BLYP run on CrRh₄(110) surface (#87), film thickness 8.4 Å finished: total magnetic moment per atom = 0.25 Bohr magnetons per atom
DFT (LDA) run on PtNiSi (P4/nmm) finished: N(E) within ~0.4 eV of E_F = 0.184 states/eV per atom
DFT-PBEsol run on Co₂NiGa₃(110) surface (#123), film thickness 7.9 Å finished: surface energy γ = 1.65 J m-2
HISS run on NbCoP (Pnma) finished: calculated electronic band gap = 0.00 eV
DFT-r2SCAN run on Hf₂Al(100) surface (#140), film thickness 16.9 Å finished: calculated electronic band gap = 0.00 eV
DFT-r2SCAN run on Cr₂₃C₆ (#225), N dopant on a C site, substitution level 1/6 finished: substitution energy E_sub = -0.24 eV
DFT-HSE06 run on Mg₃Sc₂Au₂Zn (#115), Hg dopant on a Zn site, substitution level 1/4 finished: substitution energy E_sub = -0.19 eV
DFT-HSE06 run on SiN2 (Pa-3), (001) surface, 6.7 Å film finished: calculated minimum vertical band gap = 4.682 eV